Y3CHSe2 [P63/mmc] / r2SCAN / least direct gap in r2SCAN, from whose bands the model starts: 0.98 eV